r2SCAN+rVV10 run on CF4 adsorbed on fluorinated rutile TiO2(110), with 5.2 terminal F and 5.2 bridging F per nm², coverage 0.87 per nm², intact (remark: the surface is metastable, as it has a lower form) finished: slab deformation energy = 0.00 eV, ΔE_def of the adsorbate = 0.00 eV, adsorbate-surface interaction energy relative to the deformed fragments = -0.22 eV, E_ads,nl (nonlocal dispersion part of the adsorption energy) = -0.16 eV, ΔZPE of adsorption = 0.01 eV, highest harmonic ν̃ of the adsorbate = 1249 1/cm
r2SCAN+rVV10 run on WCl5 bound to hydroxylated bixbyite-phase In2O3(111), areal density of bridging OH 3.4/nm², coverage 0.56 × 10¹⁴ cm⁻², molecular state (remark: the gap nearly closes, so it's sensitive to the cell and method; a bond of the surface opens) finished: slab deformation energy = 3.73 eV, ΔE_def of the adsorbate = 2.07 eV, adsorbate-surface interaction energy relative to the deformed fragments = -9.54 eV, E_ads,nl (nonlocal dispersion part of the adsorption energy) = -0.49 eV, ΔZPE of adsorption = 0.02 eV, highest harmonic ν̃ of the adsorbate = 374 1/cm
r2SCAN+rVV10 run on XeF2 adsorbed on hydroxylated monoclinic HfO2(001), with 7.6 bridging OH per nm², coverage 0.95 per nm², intact (remark: at best metastable, as a reacted form is lower in r2SCAN+rVV10) finished: slab deformation energy = 0.20 eV, ΔE_def of the adsorbate = 0.07 eV, adsorbate-surface interaction energy relative to the deformed fragments = -1.08 eV, E_ads,nl (nonlocal dispersion part of the adsorption energy) = -0.27 eV, ΔZPE of adsorption = 0.02 eV, highest harmonic ν̃ of the adsorbate = 547 1/cm
r2SCAN+rVV10 run on F2 on wurtzite-type ZnO(10-10) bearing 3.0 singly coordinated OH, 3.0 bridging OH and 3.0 molecular H2O per nm², coverage 0.75 × 10¹⁴ cm⁻², molecular state (remark: at best metastable, as a reacted form is lower in r2SCAN+rVV10) finished: slab deformation energy = 0.06 eV, ΔE_def of the adsorbate = 0.15 eV, adsorbate-surface interaction energy relative to the deformed fragments = -0.45 eV, E_ads,nl (nonlocal dispersion part of the adsorption energy) = -0.07 eV, ΔZPE of adsorption = 0.02 eV, highest harmonic ν̃ of the adsorbate = 665 1/cm
r2SCAN+rVV10 run on H2O2 adsorbed on amorphous Al2O3 with 7.2 F per nm², coverage 0.90 per nm², intact (remark: one small patch, and a learned potential made the glass; the surface is metastable, as it has a lower form; a bond of the surface opens) finished: slab deformation energy = 0.49 eV, ΔE_def of the adsorbate = 0.05 eV, adsorbate-surface interaction energy relative to the deformed fragments = -1.89 eV, E_ads,nl (nonlocal dispersion part of the adsorption energy) = -0.13 eV, ΔZPE of adsorption = 0.09 eV, highest harmonic ν̃ of the adsorbate = 3738 1/cm
r2SCAN+rVV10 run on NF3 adsorbed at the bare (10-10) facet of GaN, coverage 1.01 × 10¹⁴ cm⁻², molecular state (remark: at best metastable, as a reacted form is lower in r2SCAN+rVV10) finished: slab deformation energy = 0.01 eV, ΔE_def of the adsorbate = 0.02 eV, adsorbate-surface interaction energy relative to the deformed fragments = -0.44 eV, E_ads,nl (nonlocal dispersion part of the adsorption energy) = -0.19 eV, ΔZPE of adsorption = 0.03 eV, highest harmonic ν̃ of the adsorbate = 1066 1/cm